{"formula": "iron potassium selenide Fe2KSe2", "sg": "I4/mmm", "xc": "SOGGA", "remark": "doubtful: it includes the strain energy of another functional's geometry", "formation energy from the elements [eV/atom]": -0.46}
{"formula": "ordered InSe0.5S0.5", "sg": "P4/mmm", "case": "superlattice with 3/3 periodicity", "xc": "DFT (PBEsol)", "formation energy from the elements [eV/atom]": -0.44}
{"formula": "Pb3SnSe2Te2", "sg": "Cm", "xc": "r2SCAN meta-GGA", "formation energy from the elements [eV/atom]": -0.52}
{"formula": "MnIr2Co intermetallic", "sg": "P4/mmm", "xc": "RPA@PBEsol", "remark": "doubtful: it includes the strain energy of another functional's geometry", "formation energy from the elements [eV/atom]": -0.12}
{"formula": "Pb2Cd2S3Se", "sg": "R3m", "xc": "HSE06 hybrid DFT", "formation energy from the elements [eV/atom]": -0.57}
{"formula": "TaOF2", "sg": "P4/mmm", "xc": "DFT (PBEsol)", "formation energy from the elements [eV/atom]": -2.77}
{"formula": "hafnium oxide Hf2O", "sg": "P-3m1", "xc": "SevenNet-0 (machine-learned potential)", "formation energy from the elements [eV/atom]": -1.88}
{"formula": "Ba2NiPtRu2Ge4", "sg": "P-4m2", "case": "1 + 1 superlattice", "xc": "DFT (PBEsol)", "formation energy from the elements [eV/atom]": -0.55}
{"formula": "Cs2AuCuTeSe", "sg": "C2/m", "case": "superlattice with 2/2 periodicity", "xc": "HSE06 hybrid DFT", "formation energy from the elements [eV/atom]": -0.83}
{"formula": "alpha-AgGaO2", "sg": "R-3m", "xc": "r²SCAN+D4", "remark": "doubtful: it includes the strain energy of another functional's geometry", "formation energy from the elements [eV/atom]": -1.49}
{"formula": "TaAu4Ag intermetallic", "sg": "P4/mmm", "xc": "TPSS", "remark": "doubtful: it includes the strain energy of another functional's geometry", "formation energy from the elements [eV/atom]": -0.07}
{"formula": "Li2TaNbFe2Sn2", "sg": "P-4m2", "case": "1 + 1 superlattice", "xc": "DFT-LDA", "remark": "doubtful: it includes the strain energy of another functional's geometry", "formation energy from the elements [eV/atom]": -0.32}